Relaxed structures from a DFT study of the reaction GaCl3(g) → GaCl2* + Cl* (dissociative adsorption; GaCl2 goes to the As atom and Cl to the In atom) at a threefold atom at the trench's edge and the dimer atom that it bears (bare In and bare As) on clean InAs(001)-β2(2×4)

They can include metastable forms and reference structures, such as a clean host or a free molecule. Learned potentials proposed many of the starting structures, and made any amorphous part.

A slab (As56Cl3GaH24In44), relaxed in r2SCAN+rVV10 with the first 56 atoms held:
128
Lattice="17.2042 0 0 0 17.2042 0 0 0 27.5" pbc="T T F"
H 0.987 0 6
H 3.314 0 6
H 7.615 0 6
H 9.589 0 6
H 11.916 0 6
H 16.217 0 6
H 3.314 4.301 6
H 5.288 4.301 6
H 7.615 4.301 6
H 11.916 4.301 6
H 13.89 4.301 6
H 16.217 4.301 6
H 0.987 8.602 6
H 3.314 8.602 6
H 7.615 8.602 6
H 9.589 8.602 6
H 11.916 8.602 6
H 16.217 8.602 6
H 3.314 12.903 6
H 5.288 12.903 6
H 7.615 12.903 6
H 11.916 12.903 6
H 13.89 12.903 6
H 16.217 12.903 6
As 2.15 0 6.994
As 6.452 0 6.994
As 10.753 0 6.994
As 15.054 0 6.994
As 2.15 4.301 6.994
As 6.452 4.301 6.994
As 10.753 4.301 6.994
As 15.054 4.301 6.994
As 2.15 8.602 6.994
As 6.452 8.602 6.994
As 10.753 8.602 6.994
As 15.054 8.602 6.994
As 2.15 12.903 6.994
As 6.452 12.903 6.994
As 10.753 12.903 6.994
As 15.054 12.903 6.994
In 2.15 2.15 8.514
In 6.452 2.15 8.514
In 10.753 2.15 8.514
In 15.054 2.15 8.514
In 2.15 6.452 8.514
In 6.452 6.452 8.514
In 10.753 6.452 8.514
In 15.054 6.452 8.514
In 2.15 10.753 8.514
In 6.452 10.753 8.514
In 10.753 10.753 8.514
In 15.054 10.753 8.514
In 2.15 15.054 8.514
In 6.452 15.054 8.514
In 10.753 15.054 8.514
In 15.054 15.054 8.514
As 12.897 2.105 9.968
As 4.324 2.172 10.026
As 0.048 2.252 9.961
As 8.618 2.252 10.023
As 8.621 6.341 10.025
As 4.327 6.417 10.033
As 12.9 10.721 9.962
As 4.325 10.778 10.024
As 8.618 10.842 10.026
As 0.048 10.863 9.959
As 4.326 15.027 10.029
As 8.621 14.959 10.03
As 12.971 6.443 10.142
As 17.192 6.414 10.128
As 17.192 15.02 10.127
As 12.97 15.054 10.138
In 8.705 0.008 11.381
In 8.716 8.585 11.37
In 4.385 -0.001 11.471
In 16.973 0.125 11.472
In 4.393 8.601 11.458
In 13.35 8.688 11.543
In 16.973 8.731 11.459
In 13.313 0.078 11.572
In 13.156 4.168 11.605
In 4.422 4.287 11.634
In 13.173 12.789 11.589
In 4.427 12.901 11.627
In 17.123 4.224 11.694
In 8.692 4.296 11.708
In 17.133 12.836 11.695
In 8.675 12.898 11.697
As 2.092 0.01 12.839
As 10.943 0.043 12.835
As 2.09 8.628 12.816
As 10.977 8.653 12.771
As 6.566 0 12.862
As 6.574 8.589 12.863
As 2.237 4.284 13.2
As 10.883 4.258 13.207
As 15.122 12.021 13.249
As 2.247 12.908 13.2
As 10.894 12.915 13.196
As 15.175 0.912 13.262
As 15.117 3.414 13.255
As 6.534 4.242 13.322
As 15.184 9.52 13.258
As 6.526 12.891 13.314
In 2.89 1.98 14.349
In 2.797 6.619 14.308
In 10.489 6.62 14.315
In 2.876 10.599 14.33
In 10.239 10.617 14.315
In 2.888 15.222 14.321
In 10.202 15.224 14.298
In 10.192 2 14.422
In 6.32 6.615 14.578
In 6.54 15.277 14.649
In 6.56 1.868 14.714
In 6.526 10.512 14.654
As 8.531 7.484 15.891
As 4.355 7.35 16.248
As 4.435 9.833 16.247
As 8.651 9.917 16.242
As 4.45 15.944 16.246
As 8.638 15.88 16.242
As 4.444 1.223 16.273
As 8.635 1.154 16.313
Cl 11.981 6.689 16.457
Cl 9.506 4.314 17.344
Ga 9.924 6.444 17.577
Cl 10.17 7.197 19.553

A slab (As56Cl3GaH24In44), relaxed in r2SCAN+rVV10 with the first 56 atoms held:
128
Lattice="17.2042 0 0 0 17.2042 0 0 0 27.5" pbc="T T F"
H 0.987 0 6
H 3.314 0 6
H 7.615 0 6
H 9.589 0 6
H 11.916 0 6
H 16.217 0 6
H 3.314 4.301 6
H 5.288 4.301 6
H 7.615 4.301 6
H 11.916 4.301 6
H 13.89 4.301 6
H 16.217 4.301 6
H 0.987 8.602 6
H 3.314 8.602 6
H 7.615 8.602 6
H 9.589 8.602 6
H 11.916 8.602 6
H 16.217 8.602 6
H 3.314 12.903 6
H 5.288 12.903 6
H 7.615 12.903 6
H 11.916 12.903 6
H 13.89 12.903 6
H 16.217 12.903 6
As 2.15 0 6.994
As 6.452 0 6.994
As 10.753 0 6.994
As 15.054 0 6.994
As 2.15 4.301 6.994
As 6.452 4.301 6.994
As 10.753 4.301 6.994
As 15.054 4.301 6.994
As 2.15 8.602 6.994
As 6.452 8.602 6.994
As 10.753 8.602 6.994
As 15.054 8.602 6.994
As 2.15 12.903 6.994
As 6.452 12.903 6.994
As 10.753 12.903 6.994
As 15.054 12.903 6.994
In 2.15 2.15 8.514
In 6.452 2.15 8.514
In 10.753 2.15 8.514
In 15.054 2.15 8.514
In 2.15 6.452 8.514
In 6.452 6.452 8.514
In 10.753 6.452 8.514
In 15.054 6.452 8.514
In 2.15 10.753 8.514
In 6.452 10.753 8.514
In 10.753 10.753 8.514
In 15.054 10.753 8.514
In 2.15 15.054 8.514
In 6.452 15.054 8.514
In 10.753 15.054 8.514
In 15.054 15.054 8.514
As 12.895 2.118 9.97
As 4.325 2.173 10.03
As 8.616 2.238 10.011
As 0.049 2.25 9.964
As 4.328 6.416 10.031
As 8.617 6.358 10.018
As 12.899 10.718 9.972
As 4.328 10.766 10.039
As 0.05 10.857 9.962
As 8.618 10.866 10.019
As 8.623 14.936 10.032
As 4.322 15.031 10.021
As 17.192 6.412 10.126
As 12.97 6.456 10.142
As 17.192 15.016 10.127
As 12.972 15.052 10.133
In 8.756 8.614 11.347
In 8.703 17.194 11.362
In 16.971 0.122 11.472
In 4.402 8.583 11.481
In 16.957 8.725 11.463
In 4.378 17.2 11.471
In 13.322 0.08 11.555
In 13.146 4.188 11.606
In 4.411 4.293 11.632
In 13.318 8.688 11.577
In 13.167 12.793 11.6
In 4.422 12.91 11.62
In 17.112 4.227 11.692
In 8.685 4.294 11.665
In 17.125 12.831 11.697
In 8.711 12.889 11.732
As 6.567 0.006 12.85
As 10.946 0.019 12.806
As 2.087 8.602 12.821
As 10.947 8.666 12.796
As 2.088 17.2 12.844
As 6.622 8.624 12.859
As 2.232 4.277 13.204
As 10.84 4.29 13.187
As 2.245 12.901 13.198
As 10.927 12.91 13.231
As 15.17 0.916 13.258
As 15.107 3.418 13.256
As 6.549 4.251 13.307
As 15.182 9.515 13.269
As 15.121 12.017 13.255
As 6.52 12.928 13.294
In 2.89 1.97 14.342
In 10.189 1.995 14.332
In 2.836 6.603 14.306
In 10.339 6.642 14.321
In 2.846 10.586 14.33
In 2.894 15.209 14.326
In 10.226 15.221 14.312
In 6.382 6.642 14.528
In 10.391 10.613 14.468
In 6.466 10.566 14.624
In 6.551 1.875 14.693
In 6.556 15.299 14.653
Cl 12.17 6.293 16.23
As 4.44 7.354 16.225
As 8.703 7.679 16.243
As 4.414 9.836 16.236
As 8.532 10.139 16.207
As 4.46 15.948 16.246
As 8.657 15.944 16.243
As 4.449 1.227 16.266
As 8.654 1.223 16.268
Cl 12.124 9.733 16.356
Ga 10.943 7.961 17.216
Cl 11.227 7.968 19.328

A slab (As56Cl3GaH24In44), relaxed in r2SCAN+rVV10 with the first 56 atoms held:
128
Lattice="17.2042 0 0 0 17.2042 0 0 0 27.5" pbc="T T F"
H 0.987 0 6
H 3.314 0 6
H 7.615 0 6
H 9.589 0 6
H 11.916 0 6
H 16.217 0 6
H 3.314 4.301 6
H 5.288 4.301 6
H 7.615 4.301 6
H 11.916 4.301 6
H 13.89 4.301 6
H 16.217 4.301 6
H 0.987 8.602 6
H 3.314 8.602 6
H 7.615 8.602 6
H 9.589 8.602 6
H 11.916 8.602 6
H 16.217 8.602 6
H 3.314 12.903 6
H 5.288 12.903 6
H 7.615 12.903 6
H 11.916 12.903 6
H 13.89 12.903 6
H 16.217 12.903 6
As 2.15 0 6.994
As 6.452 0 6.994
As 10.753 0 6.994
As 15.054 0 6.994
As 2.15 4.301 6.994
As 6.452 4.301 6.994
As 10.753 4.301 6.994
As 15.054 4.301 6.994
As 2.15 8.602 6.994
As 6.452 8.602 6.994
As 10.753 8.602 6.994
As 15.054 8.602 6.994
As 2.15 12.903 6.994
As 6.452 12.903 6.994
As 10.753 12.903 6.994
As 15.054 12.903 6.994
In 2.15 2.15 8.514
In 6.452 2.15 8.514
In 10.753 2.15 8.514
In 15.054 2.15 8.514
In 2.15 6.452 8.514
In 6.452 6.452 8.514
In 10.753 6.452 8.514
In 15.054 6.452 8.514
In 2.15 10.753 8.514
In 6.452 10.753 8.514
In 10.753 10.753 8.514
In 15.054 10.753 8.514
In 2.15 15.054 8.514
In 6.452 15.054 8.514
In 10.753 15.054 8.514
In 15.054 15.054 8.514
As 12.894 2.009 9.93
As 4.318 2.16 10.028
As 8.609 2.197 9.997
As 0.035 2.318 10
As 8.612 6.327 9.996
As 4.323 6.413 10.034
As 12.905 10.733 9.961
As 4.33 10.78 10.032
As 8.64 10.795 10.046
As 0.055 10.888 9.966
As 8.629 14.938 10.035
As 4.328 15.005 10.04
As 12.963 6.484 10.1
As 17.193 6.479 10.132
As 12.984 15.052 10.146
As 17.186 15.079 10.158
In 12.858 4.152 11.417
In 8.805 8.525 11.393
In 8.731 17.186 11.404
In 16.949 0.209 11.538
In 4.412 8.597 11.462
In 17.006 8.78 11.509
In 4.383 17.186 11.473
In 13.296 0.054 11.633
In 4.374 4.28 11.634
In 8.533 4.262 11.627
In 13.34 8.717 11.559
In 13.198 12.79 11.6
In 0.004 4.334 11.723
In 4.474 12.887 11.665
In 8.711 12.868 11.696
In 17.151 12.867 11.704
As 6.632 8.597 12.814
As 2.088 0 12.86
As 11.052 8.453 12.855
As 2.137 8.612 12.876
As 6.575 17.18 12.854
As 10.957 17.18 12.864
As 14.933 3.561 13.001
As 10.692 4.2 13.017
As 2.281 12.886 13.221
As 10.924 12.868 13.212
As 15.111 1.046 13.335
As 6.477 4.218 13.3
As 2.243 4.298 13.283
As 15.191 9.533 13.284
As 15.147 12.038 13.264
As 6.595 12.872 13.348
In 10.383 10.523 14.297
In 2.913 15.206 14.335
In 10.22 15.172 14.348
In 2.913 1.955 14.374
In 11.479 6.308 14.434
In 2.949 6.625 14.361
In 2.988 10.588 14.355
In 10.489 2.012 14.471
In 6.574 6.617 14.52
In 6.617 1.849 14.697
In 6.67 10.458 14.66
In 6.586 15.28 14.67
Ga 13.725 4.73 14.982
As 9.029 7.273 15.634
Cl 12.659 2.781 15.836
As 4.614 7.335 16.234
As 8.828 9.701 16.194
As 4.495 1.218 16.272
As 8.716 1.248 16.257
As 4.59 9.82 16.253
As 4.48 15.937 16.252
As 8.674 15.965 16.265
Cl 15.215 5.254 16.48
Cl 8.773 6.487 17.679
